## Nb₆O₁₃ (space group #12)
r2SCAN meta-GGA results
E_f: -2.8 eV/atom

## ScCo2Si3 (space group C2/m)
r2SCAN meta-GGA results
R at λ = 450 nm: 46 %
R at λ = 550 nm: 47 %
R at λ = 633 nm: 47 %
R at λ = 650 nm: 47 %